Calculated properties

1. Sc3In2N5 (space group I4/mmm, no. 139): DFT-LDA (remark: doubtful: the gap is so narrow that the bands may be inverted) direction-averaged hole mass m_h (harmonic mean) 0.507 m_e
2. rhombohedral lanthanum gallate, (0001)-plane biaxial strain: +3.6%: DFT (r2SCAN) length of lattice vector a 5.730 Å, c lattice constant 13.07 Å, ρ 6.880 g cm⁻³, average nearest-neighbor distance ⟨d_NN⟩ 2.109 Å, shortest La–X distance (X in the first shell) 2.468 Å, maximum first-shell bond length around lanthanum 2.468 Å [measured: unstrained LaGaO3 (perovskite, Pnma): density = 7.208 g/cm³ (from unit-cell volume); unstrained LaGaO3 (trigonal, R-3c): a = 5.543, c = 13.437 Å]
3. MgCu4Zn (space group F-43m, no. 216): rVV10 cell volume per atom 14.2 A^3/atom
4. ScHfTaO6 (space group P4_2nm, no. 102), ε_[100] = +3%, uniaxial: DFT (r2SCAN) c lattice constant 9.445 Å, ρ 7.590 g cm⁻³, average nearest-neighbor distance ⟨d_NN⟩ 2.017 Å, shortest Sc–X distance (X in the first shell) 2.114 Å, maximum first-shell bond length around scandium 2.127 Å, mean strain normal to the load axis -1.119 %
5. CaScAu2Ga2 (space group P-3m1, no. 164): AM05 near-Fermi-level density of states (DOS, window half-width ≈ 0.2 eV) 0.413 states/eV per atom
6. Pt5InAs (space group P4/mmm, no. 123): DFT (PBEsol) ΔE_f -0.35 eV/atom
7. cadmium cyanamide (space group I-42d, no. 122), cell parameters taken from ZnCN2: DFT (PBEsol) (remark: without LO-TO splitting) highest optical phonon frequency at Γ 2092 cm⁻¹
8. Cs3TeO4F (space group P-43m, no. 215): SevenNet-0 (machine-learned potential) lowest Γ-point phonon frequency excluding acoustic modes (imaginary reported as negative) 37.03 cm⁻¹
9. tantalum monoxide (space group R-3m, no. 166), at 16 GPa: DFT (r2SCAN) lowest Γ-point phonon frequency excluding acoustic modes (imaginary reported as negative) 250.4 cm⁻¹
10. Zn4SeS2Te (space group Cm, no. 8): PET-OMat-S (machine-learned potential) ΔE_f -0.65 eV/atom
11. Y2AsN (space group P4/mmm, no. 123): optB88-vdW lowest Γ-point phonon frequency excluding acoustic modes (imaginary reported as negative) -178.7 cm⁻¹
12. Hf2ZrPd3Zn6 (space group Imm2): DFT (PBEsol) ΔE_f -0.44 eV/atom